First-principles data

Zn₂Mg₂S₃Se (Pm, no. 6), neutral S vacancy (site 3 of 3), 32 atoms per supercell by r2SCAN => average outward movement of the atoms coordinating the defect site -0.275 Å, maximum change in position of a host atom 0.641 Å
W₂ZrHfC₄(010) (C2/m, no. 12), 6.3 Å thick film by HSE06 => computed energy gap 0.00 eV
AlZn₃Y₄ (Pmmm, no. 47), neutral Al vacancy, vs. pure elements, 32 atoms/cell by SG4 (remark: doubtful: it includes the strain energy of another functional's geometry) => defect formation enthalpy ΔHf 1.66 eV
AlPt₈(100) (I4/mmm, no. 139), 8.3 Å thick film by PBEsol => surface energy 2.45 J/m^2
BiIn₂Ti₅ (I4/mmm, no. 139) by vdW-DF3-opt2 (remark: doubtful: it includes the strain energy of another functional's geometry) => enthalpy of formation -0.15 eV atom⁻¹
Mg2AgGaS4 (I-42m), P substituting for S, 1 in 16 by r2SCAN => lattice parameter along the a axis 5.742 Å, c 10.74 Å, average nearest-neighbor distance at the 4-coordinate dopant site 2.453 Å, volume change per atom 0.458 %
Ga₆NiCo₅, slab model of the (010) surface, thickness ≈ 12 Å, indexed as {110} in the underlying cubic cell, Fe substituted for the outermost Co by PBEsol => mean density of states in a window of roughly ±0.2 eV centred on EF 0.825 states/eV per atom, electron spin polarization in an energy window around EF -43.50 %, maximum local spin moment 1.872 μB
CuRb₄CsSb₂ (R3̄m, no. 166) by HSE06 => computed energy gap 1.34 eV
Ga₃In₃As₂Sb₄ (P3m1, no. 156), neutral interstitial In, vs. pure elements, 36 atoms/cell by r2SCAN (remark: doubtful) => defect formation enthalpy ΔHf 1.74 eV
ZnAuGe (F4̄3m, no. 216), Mg substitutional on Zn, 1 out of 8 by PBEsol => mean density of states in a window of roughly ±0.4 eV centred on EF 0.279 states/eV per atom
PbCsI₂Cl (Pmn2₁, no. 31) by HSE06 => computed energy gap 3.52 eV
MoOBrCl₃ (P1, no. 1) by rev-vdW-DF2 => electron band mass 1.41 mₑ
InAlAsSb (P3m1), (11-20) surface, 10.8 Å film by SCAN => E_vac − E_CBM 3.93 eV
Zr4CO (P2/m) by SevenNet-l3i5 (machine-learned potential) => bulk elastic modulus 144 GPa
MoTiC (R3m, no. 160), S substitutional on C (site 2 of 2), 1 out of 8 by WC => mean density of states in a window of roughly ±0.4 eV centred on EF 0.740 states/eV per atom
α-MoO₃ (Pnma, no. 62) by HSE06+SOC => computed max. energy gap near EF 3.071 eV, computed HOMO-LUMO gap 3.071 eV; vs expt.: band gap = 2.9 eV (direct)